{"compound": "MgZnSeS", "space_group": "P3m1", "system": "holes", "method": "r2SCAN + spin-orbit coupling", "Seebeck coefficient at room temperature and a carrier concentration of 1e+18 cm⁻³ [μV/K]": 514, "Seebeck coefficient at room temperature and a carrier concentration of 1e+19 cm⁻³ [μV/K]": 320, "Seebeck coefficient at room temperature and a carrier concentration of 1e+20 cm⁻³ [μV/K]": 155, "Seebeck coefficient at room temperature and a carrier concentration of 1e+21 cm⁻³ [μV/K]": 62}
{"compound": "SrLaScO4", "space_group": "Cmc2_1", "system": "holes", "method": "HSE06 + spin-orbit coupling", "Seebeck coefficient at room temperature and a carrier concentration of 1e+18 cm⁻³ [μV/K]": 616, "Seebeck coefficient at room temperature and a carrier concentration of 1e+19 cm⁻³ [μV/K]": 419, "Seebeck coefficient at room temperature and a carrier concentration of 1e+20 cm⁻³ [μV/K]": 233, "Seebeck coefficient at room temperature and a carrier concentration of 1e+21 cm⁻³ [μV/K]": 111}